Simulation summary

Compound  Space group  System  Functional  Remark  Si-29 contact hyperfine constant [MHz]  ²⁹Si anisotropic HFCC A_aniso (A∥ = A_iso + 2A_aniso) [MHz]
3C-SiC  -  beryllium substitutional on silicon, 3C polytype, charge -1, spin 1/2, about C3v symmetry, nucleus: Si with 4 C at 1.88 to 1.89 Å, 3.47 Å from the atom with the most spin, mean of 3 alike  r2SCAN on HSE06 geometries  the isotropic part lacks core polarization  3.61  -0.35
diamond cubic Si  Fd-3m  Au on Si's site next to interstitial Mn, charge -1, spin 5/2, about C3v symmetry, nucleus: Si with 4 Si at 2.32 to 2.36 Å, 4.82 Å from the atom with the most spin, mean of 3 alike  hybrid DFT (HSE06)  sensitive to the k-mesh; the isotropic part lacks core polarization  -9.51  -0.97